First-principles data

rubidium potassium copper antimonide (Rb3KCu2Sb2) (Pm) by r2SCAN+rVV10 => mean electron effective mass 0.50 electron masses
iron tungsten oxide (FeWO4) (Cmmm) by r2SCAN+U => mean electron effective mass 2.10 electron masses